Formula; Symmetry; Case; Method; Remark; Na 1s core-level binding energy shift relative to substitutional Na on the Cu site in charge state 0 [eV]
cubic Cu2O (cuprous oxide); Pn-3m; Na-vacancy pair (Na_Cu–V_Cu), charge -1, atom: Na with 4 O at 2.25 to 2.26 Å and 4 Cu at 2.82 to 2.83 Å, part of the defect; PBEsol ΔSCF on r2SCAN geometries; such values missed their lab check, which had only other elements; -0.93